Simulation summary

| Compound | Symmetry | experiment | Method | Result |
|---|---|---|---|---|
| rhombohedral KPb<sub>2</sub>BiTe | No. 160 | - | r2SCAN+rVV10 | formation energy -0.43 eV/atom |
| rhombohedral Si<sub>2</sub>O(PO<sub>4</sub>)<sub>2</sub> | No. 148 | - | DFT (r2SCAN) | net magnetic moment 0.00 μB/atom |
| rhombohedral Cd<sub>3</sub>Ge<sub>4</sub>Te<sub>7</sub> | No. 146 | - | r2SCAN+rVV10 | volume 27.3 Å³/atom |
| monoclinic Na<sub>2</sub>ZrO<sub>3</sub> | No. 15 | Na2ZrO3 (hexagonal): density = 4 g/cm³ | r2SCAN+rVV10 | density 4.18 g/cm³; energy above competing phases -173 meV/atom; cohesive energy 5.65 eV/atom |